Calculated properties

With transition-state theory on optB88-vdW//r²SCAN+rVV10, we obtain for HfCl4 adsorbed on a full inhibitor layer of ethanol (bound by EtOH → C2H5O* + H*; 5.1 per nm²) on clean C54-TiSi2(001) surface (1.57 nm² cell, gas at 10 Pa) (remark: not checked against measurements; the slab has a lower form; with estimated vibrations) a log10 of the fractional coverage of physisorbed or chemisorbed intact molecules in equilibrium with the gas at 250 °C, not counting reactions of -9.0. Calculations on tricarbonyl(trimethylenemethane)ruthenium adsorbed on a full inhibitor layer of ethanol (bound by EtOH + OH* → C2H5O* + H2O; 5.4 per nm²) on OH-terminated amorphous Al2O3 (7.2 OH nm⁻²) (1.11 nm² cell, gas at 10 Pa) with transition-state theory on ωB97M-V//r²SCAN+rVV10 (remark: not checked against measurements; one patch of a glass that a learned potential made; the slab has a lower form; with estimated vibrations) yield a log10 of the fractional coverage of physisorbed or chemisorbed intact molecules in equilibrium with the gas at 250 °C, not counting reactions of -8.2. With transition-state theory on rev-vdW-DF2//r²SCAN+rVV10, we obtain for MoO2Cl2 adsorbed on a full inhibitor layer of 2,2,6,6-tetramethyl-3,5-heptanedione (enol) (bound by Hthd + OH* → C11H19O2* + H2O; 1.4 per nm²) on OH-terminated amorphous SiO2 (4.1 OH nm⁻²) (1.45 nm² cell, gas at 10 Pa) (remark: not checked against measurements; one patch of a glass that a learned potential made; the reference layer relaxed to a lower form; the slab has a lower form; with estimated vibrations) a log10 of the fractional coverage of physisorbed or chemisorbed intact molecules in equilibrium with the gas at 400 °C, not counting reactions of -10.4. With transition-state theory on optB88-vdW//r²SCAN+rVV10, we obtain for pivalic acid adsorbed on clean (110) surface of molybdenum (1.12 nm² cell, gas at 10 Pa) (remark: not checked against measurements) a log10 of the fractional coverage of physisorbed or chemisorbed intact molecules in equilibrium with the gas at 250 °C, not counting reactions of 0.0. Calculations on Mo(CO)6 adsorbed on a full inhibitor layer of benzenethiol (bound by PhSH + NH2* → C6H5S* + NH3; 3.4 per nm²) on a-Si3N4 surface bearing 4.3 NH2 groups and 4.3 NH groups per nm² (1.16 nm² cell, gas at 10 Pa) with transition-state theory on ωB97M-V//r²SCAN+rVV10 (remark: not checked against measurements; one patch of a glass that a learned potential made; the slab has a lower form; with estimated vibrations) yield a log10 of the fractional coverage of physisorbed or chemisorbed intact molecules in equilibrium with the gas at 250 °C, not counting reactions of -8.1. Calculations on tetrakis(ethylmethylamido)hafnium adsorbed on Si(100)-(2×1), with one H on each dimer atom (1.18 nm² cell, gas at 10 Pa) with transition-state theory on r²SCAN+rVV10 (remark: not checked against measurements) yield a log10 of the fractional coverage of physisorbed or chemisorbed intact molecules in equilibrium with the gas at 250 °C, not counting reactions of -8.8. With transition-state theory on HSE06-D3(BJ)//r²SCAN+rVV10, we obtain for (cyclopentadienyl)tris(dimethylamido)hafnium adsorbed on a full inhibitor layer of butylamine (bound by BuNH2 + OH* → C4H10N* + H2O; 4.2 per nm²) on OH-terminated amorphous HfO2 (6.7 OH nm⁻²) (1.19 nm² cell, gas at 10 Pa) (remark: not checked against measurements; one patch of a glass that a learned potential made; with estimated vibrations) a log10 of the fractional coverage of physisorbed or chemisorbed intact molecules in equilibrium with the gas at 250 °C, not counting reactions of -8.0. Calculations on tetraisopropoxohafnium adsorbed on a full inhibitor layer of aniline (bound by aniline → C6H6N* + ½ H2; 1.9 per nm²) on clean (0001) surface of ruthenium (1.57 nm² cell, gas at 10 Pa) with transition-state theory on r²SCAN+rVV10 (remark: not checked against measurements; with estimated vibrations) yield a log10 of the fractional coverage of physisorbed or chemisorbed intact molecules in equilibrium with the gas at 250 °C, not counting reactions of 0.0.